Calculated properties

## ordered In0.5Ga0.5S (Pmn21, no. 31)
WC results
remark: doubtful: it includes the strain energy of another functional's geometry
E_f: -0.56 eV per atom

## W-Ru compound WRu (R-3m, no. 166), (11-20) surface, 4.1 Å film
GGA-PBE results
computed band gap E_g: 0.00 eV
measured: bulk WRu (phase not stated): band gap 0 eV (a metal, no gap)